Simulation summary

Calculations on In3GaAlP5 (Imm2, no. 44) with DFT (PBEsol) yield a calculated smallest direct gap of 1.084 eV.
When unstrained CdSnO3 (ilmenite, R-3) is measured, the band gap is 3.07 eV. With HSE06@PBE, we obtain for ilmenite CdSnO3 (R-3) (+2.4% uniaxial strain along [0001], other dimensions held) a calculated smallest direct gap of 2.634 eV.